Computed values

* monoclinic Cl3Cu in C2/m, uniaxial strain ε = -1.2% along [001]: PBEsol+DMFT largest long-lived d-shell local moment in the paramagnetic state 0.066 Bohr magnetons, largest instantaneous d-shell magnetic moment 0.501 Bohr magnetons, quasi-particle mass in units of the bare band mass 1.023
* AsSeCl in C2/m: DFT (LDA) lowest q = 0 optical phonon frequency ν_opt (minus sign if imaginary) 68.78 cm-1